zirconium cobalt germanide (Zr3CoGe2) [Pnma, No. 62], (100) facet, 5.3 Å film / HSEsol / work function: 4.1 eV
hafnium tungsten titanium oxide (Hf2WTiO8) [Pm, No. 6], point defect Nb_Hf (site 1 of 2), 1 in 4 / r2SCAN meta-GGA / density of states within about 0.4 eV of the Fermi level: 0.269 states/eV per atom / spin polarisation near the Fermi level: 61.25 % / largest spin moment on one atom: 1.015 μB
Hf-Nb-Ga compound Hf2NbGa [P4/mmm, No. 123] / BEEF-vdW / density of states within about 0.2 eV of the Fermi level: 0.999 states/eV per atom / mean Fermi velocity: 3.611 10⁵ m/s
Mg-Sc-Ni compound MgSc3Ni2 [P4/mmm, No. 123], point defect Ca_Mg, 25% Ca / r2SCAN meta-GGA / lattice constant a: 3.173 Å / lattice constant c: 11.36 Å / mean distance from the doped site to its 12 nearest neighbours: 3.365 Å / change in volume per atom: 4.362 %
silver zinc indium sulfide (AgZn2InS4) [I-42m, No. 121], point defect Hg_Zn, 1 in 10 / DD-r²SCANH / calculated widest gap near the Fermi level: 2.427 eV / calculated gap between filled and empty levels: 2.427 eV; vs lab value: undoped Ag0.5In0.5ZnS2 (alloy): optical gap = 1.95 eV (solid solution of ZnS and AgInS2)
strontium calcium tin telluride (SrCaSn2Te4) [P2/m, No. 10], point defect v_Sn^0 (site 1 of 2), 32-atom cell, from the pure elements / r2SCAN meta-GGA / formation energy: 1.5 eV
Ba-Sr-Ca compound Ba3Sr3Ca8 [P-1, No. 2], point defect Ba_Ca^0 (next to 4 Ba, 6 Ca and 2 Sr), 28-atom cell / r²SCAN+SOC / density of states within about 0.4 eV of the Fermi level: 1.283 states/eV per atom
V2Zr5C2N5 [P1, No. 1], point defect Va_N^0 (site 3 of 5), 28-atom cell, from the pure elements / SevenNet-l3i5 (machine-learned potential) / formation energy: 3.1 eV
titanium palladium germanide (Ti2Pd9Ge) [P4/mmm, No. 123] / HSE06 hybrid DFT / density of states within about 0.4 eV of the Fermi level: 0.183 states/eV per atom
FeB-type HfSi / optB88-vdW / density of states within about 0.4 eV of the Fermi level: 0.266 states/eV per atom
rubidium sodium rhodium bromide (Rb2NaRhBr6) [P-3m1, No. 164], point defect v_Br^0, 30-atom cell, from the pure elements / HSE06 hybrid DFT (remark: doubtful: it includes the strain energy of another functional's geometry) / formation energy: 1.7 eV
cesium gold cadmium oxide (Cs2AuCdO) [P2_1/m, No. 11], (010) facet, 4.9 Å film / HSE06 hybrid DFT / electron affinity: 1.5 eV
half-Heusler NiTiGe (110) [F-43m, No. 216], 7.9 Å film / HSE06 hybrid DFT / calculated smallest direct gap: 0.497 eV
Co-Pt-Ni compound CoPtNi2 [I4/mmm, No. 139] / r2SCAN meta-GGA / lattice constant a: 3.617 Å / lattice constant c: 7.310 Å
Au-Ag compound Au2Ag3 [R-3m, No. 166], (0001) facet, 11.8 Å film / DFT-LDA / calculated band gap: 0.0 eV
zirconium rhodium antimonide (ZrRhSb) [F-43m, No. 216], point defect Pb_Sb, 12.5% Pb / r2SCAN meta-GGA / lattice constant a: 6.313 Å / mean distance from the doped site to its 4 nearest neighbours: 2.786 Å / change in volume per atom: 0.710 %
NbRhPtPd [I-4m2] / DFT-LDA (remark: doubtful: it includes the strain energy of another functional's geometry) / formation energy: -0.6 eV/atom
ε-InSe, point defect Ni_In (site 2 of 2), 1 in 16 / BEEF-vdW / net spin moment of the cell: 1.001 μB / largest spin moment on one atom: 0.726 μB
In3Ga3Al2N8 [C222] / DFT (PBEsol) / calculated widest gap near the Fermi level: 1.026 eV / calculated gap between filled and empty levels: 1.026 eV
Zn6S5Se [C2, No. 5], point defect Se_S^0 (site 1 of 3), 36-atom cell, from the pure elements / SevenNet-0+D3(BJ) (machine-learned potential) / formation energy: 0.4 eV
indium aluminum arsenide (In2AlAs3) [C222_1, No. 20], point defect Si_As (next to 2 Al and 2 In), 1 in 12 / TPSS / calculated widest gap near the Fermi level: 0.512 eV / calculated gap between filled and empty levels: 0.000 eV
In5As3Sb2 [C2/m, No. 12], point defect v_Sb^0, 30-atom cell / r2SCAN meta-GGA / mean outward shift of the defect site's first shell of neighbours: 0.112 Å / largest shift of a host atom: 0.222 Å
calcium magnesium copper phosphide (CaMgCu2P2) [P-3m1, No. 164] / DFT (PBEsol) / density of states within about 0.4 eV of the Fermi level: 0.104 states/eV per atom
cadmium zinc sulfide (Cd3Zn2S5), (100) surface slab, about 8 Å thick ({110} on the underlying cubic axes), with Te for the outermost S / DFT (PBEsol) / electron affinity: 3.7 eV